S2Br2 [Aea2] / DD-RSH-CAM with spin-orbit coupling / theoretical excess of the least direct gap over the band gap by DD-RSH-CAM: 0.22 eV
InSn$_{2}$Br$_{5}$ [I4/mcm] / DD-RSH-CAM with spin-orbit coupling / theoretical excess of the least direct gap over the band gap by DD-RSH-CAM: 0.10 eV
KBrCl2 [Pa-3] / DD-RSH-CAM with spin-orbit coupling / theoretical excess of the least direct gap over the band gap by DD-RSH-CAM: 0.04 eV
Ca$_{3}$In$_{2}$N$_{4}$ [C2/m] / DD-RSH-CAM with spin-orbit coupling / theoretical excess of the least direct gap over the band gap by DD-RSH-CAM: 0.00 eV
6R-PbI$_{2}$ [R$\bar{3}$m] / DD-RSH-CAM with spin-orbit coupling / theoretical excess of the least direct gap over the band gap by DD-RSH-CAM: 0.00 eV
Li$_{4}$AgCl$_{5}$ [I4/mmm] / DD-RSH-CAM with spin-orbit coupling / theoretical excess of the least direct gap over the band gap by DD-RSH-CAM: 1.95 eV
NaLiAs$_{2}$Se$_{4}$ [Pc] / DD-RSH-CAM with spin-orbit coupling / theoretical excess of the least direct gap over the band gap by DD-RSH-CAM: 0.04 eV
chalcopyrite ZnGeAs$_{2}$ / DD-RSH-CAM with spin-orbit coupling / theoretical excess of the least direct gap over the band gap by DD-RSH-CAM: 0.00 eV